Calculated properties

With PBEsol on r2SCAN geometries, we obtain for an O vacancy (2.0 Å into the amorphous Al2O3 from the electrode's outer plane; nearest its centre are Al at 2.0 Å, O at 2.1 Å and Ta at 2.2 Å) in a stack of metal-insulator-metal stack (amorphous Al2O3, TaN(001) electrodes, O excess of 4.8 atoms/nm²) (remark: atoms' shifts narrowly missed their lab check; one small model of the interface; the stack has a lower, rebuilt form; includes a wider rearrangement of the stack) an initial-state contribution to the defect-induced O 1s binding-energy shift ΔEB of an individual atom 3.1 Å from the defect center (algebraically higher of 2 distinct shifts at that distance) of 0.39 eV, an initial-state Al 2p BE with the defect minus that without it, for one atom 3.2 Å from the defect center of -0.50 eV, an initial-state O 1s BE with the defect minus that without it, for one atom 3.2 Å from the defect center of -0.34 eV, an initial-state O 1s BE with the defect minus that without it, for one atom 3.3 Å from the defect center of -0.03 eV and a defect-induced Al 2p core-level binding energy shift (initial-state approximation, mean of 2 atoms at 3.5 Å from the defect centre) of 0.05 eV.

Calculations on an O vacancy with added N (charge +5; 5.0 Å into the amorphous Al2O3 from the interface; nearest its centre are N at 0.0 Å, O at 1.2 Å and O at 1.3 Å) in a stack of amorphous InGa3Zn2O8 capped with amorphous Al2O3 with PBEsol on HSE06 geometries (remark: atoms' shifts narrowly missed their lab check; one small model of the interface; includes a wider rearrangement of the stack; atoms move off their sites) yield an initial-state O 1s BE with the defect minus that without it, for one atom 1.2 Å from the defect center of 3.33 eV, an initial-state O 1s BE with the defect minus that without it, for one atom 1.3 Å from the defect center of 4.02 eV, an initial-state Al 2p BE with the defect minus that without it, for one atom 2.0 Å from the defect center of 1.03 eV, a change in O 1s binding energy on introducing the defect (initial-state model, single atom, lower in value of 2 kinds of site 2.6 Å from the defect centre) of 0.31 eV, an initial-state contribution to the defect-induced O 1s binding-energy shift ΔEB of an individual atom 2.6 Å from the defect center (algebraically higher of 2 distinct shifts at that distance) of 0.51 eV and an initial-state Al 2p BE with the defect minus that without it, for one atom 2.8 Å from the defect center of 1.44 eV.

With PBEsol on HSE06 geometries, we obtain for an O vacancy (charge 0; 1.9 Å into the amorphous HfO2 from the interface; nearest its centre are O at 1.0 Å, Hf at 2.3 Å and Hf at 2.3 Å) in a stack of amorphous InGaZnO4 capped with amorphous HfO2 (remark: atoms' shifts narrowly missed their lab check; one small model of the interface; includes a wider rearrangement of the stack; atoms move off their sites; the carrier is trapped on other atoms nearby) an initial-state O 1s BE with the defect minus that without it, for one atom 1.0 Å from the defect center of -0.09 eV, a change in Hf 4f binding energy on introducing the defect (initial-state model, single atom, lower in value of 2 kinds of site 2.3 Å from the defect centre) of -0.31 eV, an initial-state contribution to the defect-induced Hf 4f binding-energy shift ΔEB of an individual atom 2.3 Å from the defect center (algebraically higher of 2 distinct shifts at that distance) of -0.16 eV, an initial-state O 1s BE with the defect minus that without it, for one atom 2.5 Å from the defect center of 0.43 eV, an initial-state Hf 4f BE with the defect minus that without it, for one atom 2.5 Å from the defect center of 0.48 eV and an initial-state O 1s BE with the defect minus that without it, for one atom 2.8 Å from the defect center of -0.11 eV.

Calculations on an O vacancy with added 2 H (charge +4; 1.7 Å into the amorphous Al2O3 from the interface at the Ga face (0001) of GaN; nearest its centre are O at 1.0 Å, Al at 1.4 Å and H at 2.0 Å) in a stack of Al2O3 on GaN(0001) with PBEsol on HSE06 geometries (remark: atoms' shifts narrowly missed their lab check; one small model of the interface; the glass has partly ordered; includes a wider rearrangement of the stack; the passivant doesn't stay bonded at the defect) yield an initial-state O 1s BE with the defect minus that without it, for one atom 2.7 Å from the defect center of 1.36 eV, an initial-state O 1s BE with the defect minus that without it, for one atom 2.9 Å from the defect center of 2.03 eV, an initial-state Ga 2p BE with the defect minus that without it, for one atom 3.2 Å from the defect center of 2.16 eV, an initial-state O 1s BE with the defect minus that without it, for one atom 3.3 Å from the defect center of 1.50 eV, an initial-state N 1s BE with the defect minus that without it, for one atom 3.6 Å from the defect center of 1.70 eV and an initial-state Ga 2p BE with the defect minus that without it, for one atom 3.6 Å from the defect center of 1.49 eV.